First-principles data

AuLiRb2H4 [#70]; r²SCAN shifted to the HSE06 gap; zero-frequency electronic refractive index 1.91; high-frequency relative permittivity 3.64; n at 589 nm 2.02; optical birefringence (λ → ∞) 0.143; birefringence at 589 nm 0.200; Abbe value 11
HfSrTeO6 [#163]; r²SCAN shifted to the HSE06 gap; zero-frequency electronic refractive index 1.82; high-frequency relative permittivity 3.30; n at 589 nm 1.84; optical birefringence (λ → ∞) 0.085; birefringence at 589 nm 0.092; Abbe value 46
VNbTaO6 [#163]; r²SCAN+U shifted to the HSE06 gap; zero-frequency electronic refractive index 2.75; high-frequency relative permittivity 7.58; n at 589 nm 2.68; optical birefringence (λ → ∞) 0.171; birefringence at 589 nm 0.430; direct absorption edge (α = 1 μm⁻¹) 1.56 eV
Mn2BaTl3F9 [#164]; r²SCAN+U shifted to the HSE06 gap; zero-frequency electronic refractive index 1.70; high-frequency relative permittivity 2.90; n at 589 nm 1.73; optical birefringence (λ → ∞) 0.006; birefringence at 589 nm 0.006; Abbe value 36